DFT results

[BEEF-vdW] hexagonal Cu2Nb (space group No. 194): electronic DOS in a window of about ±0.4 eV centered on the Fermi energy = 1.094 states/eV per atom
[MACE-MPA-0 (machine-learned potential)] tetragonal AlV8 (space group No. 139): bulk modulus B_0 = 156 GPa
[OFR2] cubic Zn3Pd (space group No. 221): calculated energy band gap = 0.00 eV
[rVV10] Ca3Cu2O4Br2 (space group I4/mmm), Cl substituting for Br, 25% Cl: electronic DOS in a window of about ±0.4 eV centered on the Fermi energy = 0.156 states/eV per atom
[HSE06] Y5RuIr4 (space group P4/mmm), (110) surface, 7.2 Å film (remark: doubtful): electronic DOS in a window of about ±0.2 eV centered on the Fermi energy = 0.412 states/eV per atom
[HSE06] tetragonal Tb2O2Te (terbium oxytelluride) (space group No. 139), (1 0 1) surface plane, 3.7-Å-thick slab: largest local magnetic moment (spin contribution) = 5.846 Bohr magnetons
[PBEsol] monoclinic HgAu2Li2Hf (space group No. 8) (remark: doubtful: the cell and its end members may not have kept one structure): enthalpy of mixing ΔH_mix from the C2/m end members HfAu4Hg and HfLi4Hg = -221.2 meV/atom
[r2SCAN+SOC] V3Mo3Sn2 (space group R32), neutral Mo-on-Sn antisite, 32-atom cell: electronic DOS in a window of about ±0.4 eV centered on the Fermi energy = 0.589 states/eV per atom
[PBEsol] cubic InN (indium(III) nitride) (space group No. 216), Se_N center, 1 in every 16 substituted (remark: doubtful): substitution energy E_sub = -0.06 eV
[HSE06] monoclinic Al4GaInP2Sb4 (space group No. 8): density = 4.330 g/cm^3, mean nearest-neighbor separation = 2.487 Å, a-axis length = 7.342 Å, unit cell dimension b = 12.68 Å, c-axis length = 7.342 Å, lattice parameter β (conventional cell) = 109.2 deg
[HSE12s] monoclinic Al3YO6 (0 0 1) surface (space group No. 15), 10.2-Å-thick slab: electron affinity = 1.93 eV
[PBEsol+D3] CdCl2-type magnesium dichloride, 2D slab, 4-layer-thick film: VBM depth below vacuum = 7.99 eV
[LDA] CdHgZn2Te4 (space group R3m), Ag substituting for Zn (site 2 of 2), 1 in 8 (remark: doubtful: it includes the strain energy of another functional's geometry): substitution energy E_sub = 1.02 eV
[r2SCAN+SOC] orthorhombic PtRhRuNb (space group No. 47), V_Ru (q = 0) center, periodic cell with 32 atoms: electronic DOS in a window of about ±0.4 eV centered on the Fermi energy = 0.569 states/eV per atom
[r²SCAN] tetragonal NiCuYBaO5 (space group No. 99), Fe_Cu center, 1 in every 4 substituted: substitution energy E_sub = -3.84 eV
[r2SCAN50] monoclinic GaBi3S3TeSe2 (space group No. 6): calculated energy band gap = 3.08 eV